Simulation summary

Pt-Ga compound PtGa (space group No. 62) by PBEsol -> average volume per atom 16.2 A^3/atom